We ran r²SCAN on Na9Sn4 (space group P63/mmc) and found that its plasma frequency is 2.76 eV, its Fermi velocity vF (rms) is 5.21 ×10⁵ m/s, its ρλ is 34.9 ×10⁻¹⁶ Ω m², its ħω_p,min is 1.41 eV, its largest principal value of ωp is 3.23 eV and its ρ0λ along the best axis is 25.8 ×10⁻¹⁶ Ω m².